Calculated properties

- reaction Pt(CH3)(cod)* → Pt(cod)* + CH3* on Pt(111), cod: 1,5-cyclooctadiene: harmonic transition-state theory on optB88-vdW//rev-vdW-DF2 (remark: the same calculation in rev-vdW-DF2 missed its lab check on barriers) log10(k_1/s⁻¹), forward step, T = 200 °C 8.4, log10(k_1/s⁻¹), forward step, T = 300 °C 9.3, log10(k_1/s⁻¹), forward step, T = 400 °C 9.9, log10 k_b (s⁻¹ per site, unit coverages) at 300 °C 0.7
- bare (110)-oriented copper surface, ordered monolayer of the carboxylic acid C11H5F17O2 (R-COOH → RCOO* + ½ H2, R = 1H,1H,2H,2H-perfluorodecyl), packing density 3.19 molecules/nm², 2 per supercell: BEEF-vdW on rev-vdW-DF2 geometries (remark: not checked against measurements; a thicker slab binds a little more weakly) reaction energy per molecule relative to the uncoated surface and gas-phase molecules (negative = favorable) -1.60 eV
- amorphous indium gallium zinc oxide with an atomic ratio of In:Ga:Zn = 1:4:1, O atom (bonded to 1 In and 2 Ga; 3.46 Å from the defect) at an O vacancy holding one H (charge -1; as H on metal; the missing O was bonded to 2 Ga and 1 Zn; nearest metals Ga at 1.3 Å, Ga at 1.7 Å, Zn at 2.1 Å, Ga at 3.0 Å and Ga at 3.5 Å): r²SCAN (remark: such values missed their lab check; a learned potential made the glass; metals trap two of the electrons, and in HSE06 such forms are almost never as stable as charge +1) ¹⁷O C_Q 5.27 MHz, electric field gradient asymmetry parameter 0.17
- amorphous In-Ga-Zn oxide (In:Ga:Zn = 1:3:6), O atom (bonded to 2 In and 2 Zn; 2.68 Å from the defect) at an O vacancy holding one H (charge -1; as H on metal; the missing O was bonded to 3 In and 1 Zn; nearest metals In at 2.1 Å, Zn at 2.3 Å, In at 2.4 Å, In at 2.4 Å and In at 3.1 Å): r²SCAN (remark: not checked against measurements; a learned potential made the glass; it may ionize in a larger cell; metals trap two of the electrons, and in HSE06 such forms are almost never as stable as charge +1; without the cell's charged background, about 0.2 eV higher per unit of positive charge; with the core hole its sign may differ) O 1s BE shift (initial state only) vs. mean O BE of the defect-free film 0.28 eV, initial-state ΔBE(O 1s) vs. the same atom without the defect 0.07 eV
- single Al adatom on Al(111) with 25% of the surface-layer atoms replaced by Ti: PBEsol (remark: the same calculation in r2SCAN+rVV10 missed its lab check on metal adatoms; the added element's arrangement is assumed) energy change on adsorbing an isolated atom on the surface (negative if bound) -2.757 eV
- O-vacancy defect close to the Al2O3-on-InP(001) interface (InP termination: In), 3.3 Å into the amorphous Al2O3 from interface 2, the lower cation-terminated (001) face of InP against Al2O3, at a site bonded to 3 Al: r²SCAN (remark: one site in one model; a nearby site is lower; a lower state of another sort isn't counted; includes a wider rearrangement of the stack; a lower structure may be missing; the same calculation in HSE06 missed its lab check) effective Hubbard correlation energy U of the defect at charge +1 -0.89 eV
- O diffusion along the coincidence interface of Ru(0001) with β-Si3N4(0001), 25:3 surface unit cells, twist angle 30°, in-plane strain in Si3N4 of 2.6% and 2.6%: r²SCAN (remark: this method missed its lab check; an idealized interface) activation enthalpy of diffusion in the [2-1-10] direction, including any defect formation enthalpy 2.19 eV, activation enthalpy of diffusion in the [01-10] direction, including any defect formation enthalpy 2.19 eV, activation energy in the easiest direction minus the bulk value 1.06 eV, difference between grain-boundary and bulk activation energies plus segregation energy (lowest-barrier direction) -2.39 eV
- non-crystalline In2O3, O atom (bonded to 4 In at 2.07 to 2.60 Å), quenched, defect-free, sample ID 5: LAK on r²SCAN geometries (remark: such values missed their lab check; a learned potential made the glass) ¹⁷O C_Q -2.26 MHz
- gaseous IrF2, name: iridium difluoride: binary-encounter-Bethe (BEB) theory on G0W0 levels//ωB97X-D3(BJ) (remark: not checked against measurements) peak electron-impact TICS 8.43 Å², electron kinetic energy at the ionisation cross-section peak (E_peak) 92 eV
- CoSi2 (space group Fm-3m), randomly placed Pd atoms on Co sites, 2.9 per 100 lattice sites, or 9% of the Co sites: PBEsol minimum interatomic distance r_min for Pd-Pd pairs 3.77 Å, minimum Pd–Co nearest-neighbor distance 3.74 Å, minimum Pd–Si nearest-neighbor distance 2.42 Å, minimum interatomic distance r_min for Co-Co pairs 3.72 Å, minimum Co–Si nearest-neighbor distance 2.25 Å, minimum interatomic distance r_min for Si-Si pairs 2.50 Å
- clean amorphous HfO2 after replacing O with 2 Br at 2.5 nm⁻², recoil ejection of HfBr from the surface, outward-normal kick to the whole HfBr group incl. shared ligands, 3 Hf-O, 3 Hf-Br and 1 Br-Hf bonds to the surface, Hf 1.62 Å below the highest atom, 1.19 nm² cell, 0 K, one trajectory, 20.29 eV recoil, departing fragment = kicked atoms plus ligands that stayed on them, minus any that broke away: r²SCAN molecular dynamics (remark: a learned potential made the glass) maximum backward pull on the departing fragment 7.06 eV/Å, upward displacement of the departing fragment at the peak retarding force 0.90 Å
- hydroxylated α-Al2O3(0001) surface bearing 15.3 bridging OH per nm², reaction O-H* + (O)2GaMe* → (O)3Ga* + CH4 (later ligand exchange; following O-H* + GaMe3 → O-GaMe2* + CH4 and then O-H* + O-GaMe2* → (O)2GaMe* + CH4; the grafted Ga is bonded to two O and one OH of the surface), periodic cell with a 1.37 nm² cross section: r²SCAN+rVV10 (remark: charges from the smooth valence density) net charge on the reacting O atom from Bader analysis of the transition state -1.44 e, net charge on the reacting H atom from Bader analysis of the transition state 0.44 e, net charge on the reacting Ga atom from Bader analysis of the transition state 1.83 e, net charge on the reacting C atom from Bader analysis of the transition state -0.41 e
- (100) surface of HfF4, ligand transfer F* + CH3COOH → CH3COO* + HF, which hands CH3COO to a top Hf atom (originally bonded to 6 F), lateral cell area of 1.52 nm²: r²SCAN+rVV10 (remark: not checked against measurements; the product has a lower form) E_rxn, isolated reactants to isolated products -0.26 eV, E_des(product) 0.81 eV
- beta-Ga2O3 (space group C2/m), Br on O's site, threefold (two octahedral Ga neighbors) O site, charge +1, no free-carrier scattering, 1e20 defects/cm³: r²SCAN + T-matrix and Boltzmann transport (remark: this method missed its lab check on dopants that give free carriers; the defect's scattering is probably a little low; the longest shear waves are probably too slow) average inverse phonon lifetime due to defects at 1 THz 0.42 ns⁻¹
- calcium and tungsten co-doped tetragonal-phase HfO2 (P42/nmc), at 6.25% and 6.25% of cation sites, respectively, fully relaxed, single Hf28Ca2W2O64 SQS: r²SCAN+rVV10 (remark: the tetragonal cell is distorted, and is tetragonal only on average) average QTAIM atomic charge of Ca 1.59 e, average QTAIM atomic charge of Hf 2.74 e, average QTAIM atomic charge of W 3.14 e, average QTAIM atomic charge of O -1.34 e
- titanium (space group No. 194), substitutional ruthenium dopant (Ru(Ti)): optB86b-vdW on r²SCAN geometries (remark: not checked against measurements) solution energy of Ru relative to bulk Ru -0.43 eV
- H-terminated Ge(111) (one H per surface Ge atom), etch step (*Ge)Ge(OH)3 + HF(g) → *GeH + GeF(OH)3(g) (HF breaking the last Ge-Ge back bond), periodic slab with a lateral area of 1.25 nm²: HSE06-D3(BJ)//r²SCAN+rVV10 (remark: not checked against measurements) E_ads of the reactant (negative if bound) -0.57 eV, E(separated products) − E(separated reactants) 0.30 eV, energy of the adsorbed products relative to the separated reactants -0.02 eV, E_des of the gaseous product 0.32 eV
- amorphous indium gallium zinc oxide with an atomic ratio of In:Ga:Zn = 2:1:3, O atom (bonded to 2 In and 2 Zn; 3.45 Å from the defect) at interstitial H (charge -1; as a hydroxyl; nearest metals Zn at 2.6 Å, Zn at 2.6 Å, In at 2.6 Å, In at 2.8 Å and In at 2.8 Å): r²SCAN (remark: not checked against measurements; a learned potential made the glass; it may ionize in a larger cell; metals trap two of the electrons, and in HSE06 such forms are almost never as stable as charge +1; includes a lasting rearrangement of the glass; without the cell's charged background, about 0.2 eV higher per unit of positive charge; with the core hole its sign may differ) O 1s BE shift (initial state only) vs. mean O BE of the defect-free film 0.22 eV, initial-state ΔBE(O 1s) vs. the same atom without the defect 0.11 eV
- amorphous In-Zn mixed oxide with a molar In-to-Zn ratio of 5:1, O atom (bonded to 2 In and 2 Zn; 2.86 Å from the defect) at an O vacancy holding one H (charge +1; as H on metal; the missing O was bonded to 1 In and 2 Zn; nearest metals Zn at 1.8 Å, Zn at 1.9 Å, In at 2.0 Å, In at 3.2 Å and In at 3.7 Å): LAK on r²SCAN geometries (remark: such values missed their lab check; a learned potential made the glass) ¹⁷O C_Q 2.61 MHz
- amorphous In-Ga oxide (In:Ga = 2:1), In atom (bonded to 5 O; to 6 O without the defect; 2.31 Å from the defect) at an O vacancy (charge 0; the missing O was bonded to 4 In; nearest metals In at 1.7 Å, In at 1.9 Å, In at 2.3 Å, In at 2.4 Å and Ga at 3.5 Å): r²SCAN (remark: not checked against measurements; a learned potential made the glass; it may ionize in a larger cell; with the core hole its sign may differ) In 1s BE shift (initial state only) vs. mean In BE of the defect-free film 0.02 eV, initial-state ΔBE(In 1s) vs. the same atom without the defect 0.38 eV
- monoclinic arsenic selenide (space group No. 14), nickel replacing arsenic (Ni(As)), Wyckoff position 4e, coordinated by 3 Se at 2.42 Å on average: r²SCAN+rVV10 (remark: this charge state isn't settled) QTAIM charge of the Ni atom with the defect in the +1 charge state 0.51 e
- interstitial Si near the interface of HfO2/SiO2 on Si(001), 0.4 Å into the amorphous SiO2 from interface 2, the first interface of SiO2 with HfO2, bonded to 3 O + 1 Si at charge +2, bonded to 3 O + 1 Si at charge 0: HSE06 (remark: one site in one model; shallow levels aren't counted; includes a wider rearrangement of the stack) thermodynamically stable charge state across the entire band gap of Si 2 e
- Ti-doped polar orthorhombic HfO2 (Pca2₁) with Ti on 6.25% of cation sites, film orientation (111), biaxial strain -2%, one Hf30Ti2O64 SQS, switching path: uniform, via tetragonal: r²SCAN (remark: not checked against measurements) end-point energy difference of the switching path (final minus initial) at fixed dopant arrangement -2.0 meV per formula unit, ½ΔP on switching, c-axis component 56.1 μC/cm²
- wurtzite GaN (space group P63mc), Mn on Ga's site next to Si on Ga's site, charge 0, spin 5/2, about Cs symmetry, nucleus: Ga with 4 N at 1.91 to 1.96 Å, 3.2 Å from the atom with the most spin, mean of 2 alike: r²SCAN on HSE06 geometries C_Q(⁶⁹Ga) -10.2 MHz, Voronoi spin population of the atom 0.010 electrons
- Mo((CH3)3CN)2(CH3NCH2)(N(CH3)2) adsorbed on Mo/Si-terminated tetragonal MoSi2(110): RPBE//rev-vdW-DF2 (remark: the same calculation in rev-vdW-DF2 missed its lab check) ΔE_form (ref. Mo(s), CH4(g), NH3(g), H2(g)) 13.85 eV
- Ir(CH2CHCH2)3 adsorbed on Ir(111) precovered with 1.9 CH2CHCH2 per nm², 1.61 nm² cell: optB88-vdW//rev-vdW-DF2 (remark: the same calculation in rev-vdW-DF2 missed its lab check on clean surfaces; it binds differently on the clean surface) change in adsorption energy relative to the clean surface (positive = weaker binding) 0.25 eV
- wurtzite aluminum nitride (space group No. 186), carbon-lithium pair (C(N)–Li(Al)), defect charge of -1: r²SCAN (remark: such values missed their lab check, which had only other elements) initial-state Al 2p core-level binding-energy shift relative to the perfect crystal, averaged over 3 atoms 2.5 Å from the defect center -0.69 eV, initial-state Al 2p core-level binding-energy shift relative to the perfect crystal, averaged over 5 atoms 3.2 Å from the defect center -0.75 eV, initial-state Al 2p core-level binding-energy shift relative to the perfect crystal, averaged over 3 atoms 3.8 Å from the defect center -0.60 eV, initial-state Al 2p core-level shift ΔE_B with respect to the perfect crystal for the atom at 4.1 Å from the defect centre -0.15 eV
- titanium silicocarbide (space group No. 194), lithium diffusing by the vacancy mechanism, substitutional on the Si site, paired with V_Si: RPBE on r²SCAN geometries (remark: not checked against measurements; activation energies built on it missed their lab check) activation energy for migration within the (001) plane 0.84 eV, highest saddle-point energy for solute jumps, relative to the most stable solute–vacancy pair 0.84 eV
- rhodium metal (space group No. 225), W solute atom at the (111) surface, unreconstructed (332) vicinal face, close-packed B ledges with triangular microfacets, 12.3 Å terraces, W(ad) in an hcp hollow on the terrace, one per 8.0 Å of ledge: PBEsol μ(W) 0.0 μB
- ligand-exchange pathway from TaHBr4 + BH3 to TaH2Br3 + BH2Br in the gas phase: ωB97M-V//ωB97X-D3(BJ) (remark: not checked against measurements) heat of reaction ΔH at 298 K 49.4 kJ/mol, Gibbs free energy of the products relative to the reactants at 100 °C and 1 bar 41.5 kJ/mol, Gibbs free energy of the products relative to the reactants at 200 °C and 1 bar 39.1 kJ/mol, Gibbs free energy of the products relative to the reactants at 300 °C and 1 bar 36.7 kJ/mol, Gibbs free energy of the products relative to the reactants at 400 °C and 1 bar 34.2 kJ/mol
- (001)-oriented polar orthorhombic HfO2 (space group Pca2_1) between short-circuited titanium-terminated TiN(111) electrodes, 10-cation-layer film, NaCl-type TiN coherently strained to it, single domain, atomically abrupt interfaces, cubic fluorite as the polarization reference: spin-polarized r²SCAN+rVV10 on geometries relaxed without spin (remark: the same calculation in r2SCAN+rVV10 missed its lab check; includes any change in the interface's bonding) electron barrier with polarization pointing away from the electrode minus that with it pointing toward the electrode -0.09 eV
- amorphous Ga-Zn mixed oxide with a molar Ga-to-Zn ratio of 2:1, O atom (bonded to 2 Ga and 1 Zn at 1.80 to 2.12 Å), quenched, defect-free, sample ID 3: LAK on r²SCAN geometries (remark: such values missed their lab check; a learned potential made the glass) ¹⁷O C_Q 3.12 MHz